Simulation summary

formula  space group  system  functional  remark  net spin on all the In atoms [electrons]  net spin on all the O atoms [electrons]  net spin on all the P atoms [electrons]
bixbyite In$_{2}$O$_{3}$  Ia-3  phosphorus incorporated on the oxygen sublattice (P$_\text{O}$), +2 charge state, S = 1/2, symmetry close to C1  PBEsol on HSE06 geometries  this charge is never the stable one  0.09  0.38  0.53